{"compound": "ZrTa3C4", "space_group": "P21/m", "system": "neutral C vacancy (next to 3 Ta and 3 Zr), 32-atom cell", "method": "PBE", "N(E) within ~0.4 eV of EF [states/eV per atom]": 0.323}
{"compound": "Si7C3Ge4", "space_group": "R3m", "system": "P substituting for Ge (next to 4 Si), 8.33% P", "method": "r²SCAN", "N(E) within ~0.4 eV of EF [states/eV per atom]": 0.132}
{"compound": "LaFeSi", "space_group": "P4/nmm", "method": "PBEsol", "N(E) within ~0.4 eV of EF [states/eV per atom]": 0.869}
{"compound": "V5S4", "space_group": "I4/m", "method": "PBEsol", "N(E) within ~0.4 eV of EF [states/eV per atom]": 0.613}
{"compound": "LiBSTe", "space_group": "Pmm2", "system": "neutral boron-site vacancy, 32 atoms/cell", "method": "r2SCAN+rVV10", "N(E) within ~0.4 eV of EF [states/eV per atom]": 0.125}
{"compound": "CrNb3S6", "space_group": "P6322", "system": "neutral chromium antisite on the niobium site (site 2 of 2), 40 atoms/cell", "method": "r²SCAN", "N(E) within ~0.4 eV of EF [states/eV per atom]": 0.181, "spin polarisation near the Fermi level [%]": 79.07, "net spin magnetisation per cell [μB]": 13.06, "maximum atom-resolved spin moment [μB]": 2.778}
{"compound": "Si4CGe3", "space_group": "R3m", "system": "neutral germanium antisite on the silicon site (site 3 of 4), 32 atoms/cell", "method": "r²SCAN", "N(E) within ~0.4 eV of EF [states/eV per atom]": 0.074}
{"compound": "WC-type TaAs", "system": "carbon-for-arsenic substitution, doped with 25% carbon and biaxially strained by +1.5% in the (0001) plane", "method": "LDA", "N(E) within ~0.4 eV of EF [states/eV per atom]": 0.465}
{"compound": "rock-salt ZrN", "space_group": "Fm-3m", "system": "neutral H interstitial, 32-atom cell", "method": "AM05", "N(E) within ~0.4 eV of EF [states/eV per atom]": 0.302}
{"compound": "SrAlSi", "space_group": "P-6m2", "system": "neutral Sr vacancy, 24-atom cell", "method": "PBEsol", "N(E) within ~0.4 eV of EF [states/eV per atom]": 0.377}
{"compound": "W2MoPtTe8", "space_group": "Pm", "method": "PBE", "N(E) within ~0.4 eV of EF [states/eV per atom]": 0.476}
{"compound": "Li7Pb2", "space_group": "Cmmm", "system": "antimony-for-lead substitution (next to 13 Li and 1 Pb), 1/8 substitution", "method": "PBE", "N(E) within ~0.4 eV of EF [states/eV per atom]": 0.223}